We ran DFT (r2SCAN) on Ba2SrMg2In2 (space group R-3m) and found that its minimum magnesium–indium bond distance d_min is 3.06 angstrom, its minimum strontium–magnesium bond distance d_min is 3.49 angstrom and its minimum barium–indium bond distance d_min is 3.54 angstrom.
When ScTi3Rh4 (space group P4/mmm) is calculated with DFT (r2SCAN), the ε2^inter(3 eV) is 18 and the ε2^inter(5 eV) is 12.
When Rb3YNp2Te6 (space group C2/m) is calculated with r2SCAN+rVV10 shifted to the HSE06 gap, the refractive index extrapolated to infinite wavelength is 2.48, the ε∞ is 6.16, the RI at 589 nm is 3.05, the long-wavelength birefringence is 0.276, the Δn(589 nm) is 0.975 and the direct absorption onset at α = 1 μm⁻¹ is 1.98 eV.
When LaCo4Zn8 (space group I4/mmm) is calculated with r2SCAN + spin-orbit coupling, the orbital contribution to the Co magnetic moment with spins oriented along the c axis is 0.076 μB and the orbital moment of Co for a-axis magnetisation is 0.069 μB.
When Y3Rh2Ge4 (space group C2/m) is calculated with DFT (r2SCAN), the plasma energy is 2.81 eV, the vF,rms is 3.33 ×10⁵ m/s, the ρλ is 23.8 ×10⁻¹⁶ Ω m², the minimum unscreened plasma frequency is 2.07 eV, the maximum plasma frequency is 3.27 eV and the ρλ product along the best axis is 19.1 ×10⁻¹⁶ Ω m².
We ran r2SCAN+rVV10 on BaGa2GeSe6 (space group C2/c) and found that its effective hole mass along a direction tilted 2° from the normal to the b–c plane is 0.81 m_e, its hole mass along the b-axis is 0.95 m_e and its mh* (2° from c) is 7.3 m_e.
We ran DFT (r2SCAN) on VNi4Zn (space group C2/m) and found that its n(V 3d) per atom summed over filled states is 4.0, its vanadium 3d band centre (filled states only, Fermi level at zero) is -2.26 eV, its n(Ni 3d) per atom summed over filled states is 8.9, its nickel 3d band centre (filled states only, Fermi level at zero) is -1.95 eV, its n(Zn 3d) per atom summed over filled states is 10 and its zinc 3d band centre (filled states only, Fermi level at zero) is -7.41 eV.
When TiPd6Au5 (space group Cmmm) is calculated with DFT (r2SCAN), the mean Bader effective charge QB of Ti is 1.64 e, the mean Bader effective charge QB of Pd is -0.10 e and the mean Bader effective charge QB of Au is -0.21 e.
When YPSe2S2 (space group P-1) is calculated with r2SCAN+rVV10, the elastic tensor component C24 is -2.1 GPa, the elastic tensor component C25 is 0.4 GPa, the elastic tensor component C26 is -3.1 GPa, the elastic tensor component C34 is 3.1 GPa, the elastic tensor component C35 is 1.4 GPa and the elastic tensor component C36 is 1.8 GPa.
We ran DFT (r2SCAN) on Cs2PdC2 (space group P-3m1) and found that its convex hull distance ΔE_hull is 0.0 meV atom⁻¹, its atomization energy per atom is 4.19 eV per atom and its density ρ is 4.46 g/cc.
We ran r2SCAN+U on PbFe3(P2O7)2 (space group P2_1/c) and found that its highest spin moment in any atom-centred sphere is 3.50 μB, its splitting between spin-up and spin-down bands averaged over the top 1 eV of filled states is 0.006 eV, its average spin splitting within 1 eV above the conduction band minimum is 0.013 eV and its energy of the lowest competing magnetic order relative to the lowest altermagnetic order is 0.4 meV per magnetic atom.
When Fe5Al3 (space group Im-3m) is calculated with DFT (r2SCAN) (remark: elastically unstable), the density ρ is 5.99 g/cc.